DFT results

HSE06 gives Mg$_{6}$TiO$_{8}$ [Cmcm] a magnetic moment of 0.00 μB per atom.